Q: What does DFT (PBE) give for MoReSe$_{4}$ (space group P-6m2)?
A: The average DOS within approximately ±0.2 eV of the Fermi level is 0.590 states/eV per atom, the spin polarisation in the vicinity of the Fermi level is 7.47 % and the maximum local spin moment is 0.213 Bohr magnetons.

Q: What does DFT (PBE) give for a 2D form of MoReS$_{4}$ (+1.6% in-plane biaxial strain)?
A: The average DOS within approximately ±0.2 eV of the Fermi level is 0.588 states/eV per atom, the strain energy E$_{s}$ is 3.565 meV per atom and the average in-plane stress (tensile positive) is 1.069 N/m.

Task: estimate the DFT (PBEsol) result for InBSb$_{2}$ (space group P3m1) (+0.8% biaxial strain parallel to (11-20)).
Answer: average DOS within approximately ±0.2 eV of the Fermi level 0.269 states/eV per atom, average v$_{F}$ 4.938 10⁵ m/s, strain energy E$_{s}$ 0.989 meV per atom and mean in-plane stress σ$_{∥}$ (positive = tensile) 0.807 GPa

Task: estimate the PBE+D3(BJ) result for InVSe4 (space group P2/m) (+3% shear strain between [001] and [010]).
Answer: average DOS within approximately ±0.2 eV of the Fermi level 0.549 states/eV per atom, spin polarisation in the vicinity of the Fermi level 28.18 %, maximum local spin moment 0.593 Bohr magnetons, strain energy E$_{s}$ 1.705 meV per atom and tangential stress 0.814 GPa

Q: What does DFT (LDA) give for LiCu2 (space group P6/mmm)?
A: The average DOS within approximately ±0.2 eV of the Fermi level is 0.272 states/eV per atom and the average v$_{F}$ is 10.03 10⁵ m/s.

Task: estimate the DFT (LDA) result for MnPtNi6 (space group P4/mmm).
Answer: average DOS within approximately ±0.2 eV of the Fermi level 1.584 states/eV per atom, spin polarisation in the vicinity of the Fermi level -42.14 % and maximum local spin moment 3.056 Bohr magnetons

Q: What does RPBE give for TaTi$_{3}$N$_{4}$ (space group P-3m1)?
A: The average DOS within approximately ±0.2 eV of the Fermi level is 0.606 states/eV per atom.

Task: estimate the LAK result for Be$_{3}$TlPBi$_{2}$ (space group P-6m2).
Answer: average DOS within approximately ±0.2 eV of the Fermi level 0.346 states/eV per atom